Calculations on the BHCl2 adsorbate on Mo(321) with rev-vdW-DF2 (remark: this method missed its lab check on binding energies; some starts fell apart, so it may be short-lived) yield a harmonic Gibbs free energy of adsorption at 10 Pa and 200 °C of -1.23 eV, a harmonic Gibbs free energy of adsorption at 10 Pa and 300 °C of -0.97 eV and a harmonic Gibbs free energy of adsorption at 10 Pa and 400 °C of -0.71 eV.